DFT results

Calculations on initially adsorbate-free monoclinic HfO2(001) (restructured, HBr uptake of 11.4 molecules nm⁻²) (simulation cell with a 1.05 nm² cross-section parallel to the surface) with r²SCAN+rVV10 (remark: a rebuilt layer, which a real surface needn't reach; from a provisional projection) yield an avg. ICOHP(O–Hf) before modification (intact back bonds, lifted surface O bound to 2 added H) of -7.65 eV and an ICOHP_avg of retained O–Hf back bonds following the modification step (lifted surface O coordinated by 2 introduced H) of -3.67 eV.